La6RhPt5 (C2/m) was studied in r²SCAN, where its number of electrons in occupied 5d states per La atom equals 2.0, its normalized first moment of the occupied La 5d projected density of states about E_F equals -2.76 eV, its number of electrons in occupied 4f states per La atom equals 0.2, its normalized first moment of the occupied La 4f projected density of states about E_F equals -2.40 eV, its number of electrons in occupied 4d states per Rh atom equals 8.4 and its normalized first moment of the occupied Rh 4d projected density of states about E_F equals -2.14 eV.

Within r²SCAN, ScCuGa5 (P4/mmm) is found to have a number of electrons in occupied 4p states per Ga atom of 2.1 and a normalized first moment of the occupied Ga 4p projected density of states about E_F of -4.12 eV.

Within r2SCAN+rVV10, Cs4TlI5 (I4) is found to have a number of electrons in occupied 5p states per Cs atom of 6.0, a normalized first moment of the occupied Cs 5p projected density of states about the VBM of -7.22 eV, a number of electrons in occupied 6s states per Tl atom of 2.0, a normalized first moment of the occupied Tl 6s projected density of states about the VBM of -3.70 eV, a number of electrons in occupied 6p states per Tl atom of 0.9 and a number of electrons in occupied 5p states per I atom of 5.7.

ScPtSn (P-62c) was studied in r²SCAN, where its number of electrons in occupied 5p states per Sn atom equals 3.0 and its normalized first moment of the occupied Sn 5p projected density of states about E_F equals -3.51 eV.

Ca2MgIr3Ga4 (P-4m2) was studied in r²SCAN, where its number of electrons in occupied 5d states per Ir atom equals 8.3, its normalized first moment of the occupied Ir 5d projected density of states about E_F equals -2.52 eV, its number of electrons in occupied 4s states per Ga atom equals 1.3, its normalized first moment of the occupied Ga 4s projected density of states about E_F equals -6.90 eV, its number of electrons in occupied 4p states per Ga atom equals 2.4 and its normalized first moment of the occupied Ga 4p projected density of states about E_F equals -3.22 eV.

Cu3Ag (P4/nmm) was studied in r²SCAN, where its number of electrons in occupied 3d states per Cu atom equals 9.8, its normalized first moment of the occupied Cu 3d projected density of states about E_F equals -2.84 eV, its number of electrons in occupied 4d states per Ag atom equals 9.8 and its normalized first moment of the occupied Ag 4d projected density of states about E_F equals -5.22 eV.

Pd3Pb2As (Cmc21) was studied in r²SCAN, where its number of electrons in occupied 4d states per Pd atom equals 9.2, its normalized first moment of the occupied Pd 4d projected density of states about E_F equals -3.23 eV, its number of electrons in occupied 6s states per Pb atom equals 1.7, its normalized first moment of the occupied Pb 6s projected density of states about E_F equals -8.48 eV, its number of electrons in occupied 6p states per Pb atom equals 2.3 and its normalized first moment of the occupied Pb 6p projected density of states about E_F equals -3.01 eV.

Pb2Bi2Te5 (P-3m1) was studied in r2SCAN+rVV10, where its number of electrons in occupied 5s states per Te atom equals 1.8, its normalized first moment of the occupied Te 5s projected density of states about E_F equals -11.33 eV, its number of electrons in occupied 5p states per Te atom equals 4.3 and its normalized first moment of the occupied Te 5p projected density of states about E_F equals -2.85 eV.